First-principles data

## monoclinic Bi$_2$Sb$_2$Se$_3$Te$_3$ (space group No. 8), neutral O$_\text{i}$ center, 30-atom simulation cell
PBE+D3(BJ) results
largest displacement magnitude among host-lattice atoms: 0.521 Å

## orthorhombic LiHS (lithium bisulfide) (space group No. 40), neutral Li$_\text{i}$ center, 48-atom simulation cell
DFT (PBEsol) results
largest displacement magnitude among host-lattice atoms: 0.611 Å

## wurtzite gallium mononitride, neutral F$_\text{i}$ center, (0001)-oriented, in-plane biaxial strain of +1%, supercell size 36 atoms
DFT (PBEsol) results
largest displacement magnitude among host-lattice atoms: 0.118 Å

## CoNiB2 (space group Amm2), neutral B vacancy (site 2 of 2), 24-atom cell
DFT (PBE) results
largest displacement magnitude among host-lattice atoms: 0.093 Å

## vacancy-ordered double perovskite rubidium hexabromoplatinate(IV), neutral Br$_\text{i}$ center, 36-atom simulation cell
DFT (PBE) results
largest displacement magnitude among host-lattice atoms: 0.692 Å

## Ga6P5As (space group P3m1), neutral O interstitial, 36-atom cell
r2SCAN meta-GGA results
largest displacement magnitude among host-lattice atoms: 0.556 Å

## hexagonal Ta5Si3 (space group P63/mcm), neutral N interstitial, 32-atom cell
DFT (PBE) results
largest displacement magnitude among host-lattice atoms: 0.072 Å

## NaCl-type yttrium monosulphide, neutral N$_\text{i}$ center, 32-atom simulation cell
DFT (PBE) results
largest displacement magnitude among host-lattice atoms: 0.365 Å